{"formula": "lithium indium oxide", "sg": "R-3m", "case": "+0.75% uniaxial strain along [0001]", "xc": "PET-OMAD-S (machine-learned potential)", "volume [Å³/atom]": 10.9}
{"formula": "Pb2Hg3SeTe4", "sg": "Imm2", "xc": "DFT (PBEsol)", "computed smallest direct gap [eV]": 0.612}
{"formula": "cubic perovskite CsHgF3", "xc": "GW (G0W0@PBE)", "computed band gap [eV]": 2.42}
{"formula": "WHfSe2Te2", "sg": "P-6m2", "xc": "PBE+D3(BJ)", "volume [Å³/atom]": 22.8}
{"formula": "TaMo", "sg": "Pm-3m", "xc": "MS2", "density of states within about 0.2 eV of the Fermi level [states/eV per atom]": 0.608, "mean Fermi velocity [10⁵ m/s]": 7.812}
{"formula": "K2BaGeO4", "sg": "I-4", "xc": "DFT (PBEsol)", "density [g/cm³]": 3.668, "mean distance to the nearest neighbour [Å]": 2.104, "lattice constant a [Å]": 5.891, "mean distance from the Ba site to its 4 nearest neighbours [Å]": 2.494}
{"formula": "aluminum chloride", "sg": "C2/m", "case": "+0.75% biaxial strain in the (001) plane", "xc": "PBE+D3(BJ)", "lowest optical phonon at the zone centre (negative if imaginary) [cm⁻¹]": 111.2, "mean electronic relative permittivity": 3.084, "long-wavelength refractive index (mean over directions)": 1.756, "experimental value": "unstrained AlCl3 (C2/m): refractive index 1.56 (at 589 nm)"}
{"formula": "TlAuNAs", "sg": "R3m", "case": "at 3 GPa", "xc": "DFT (PBEsol)", "computed band gap [eV]": 0.00}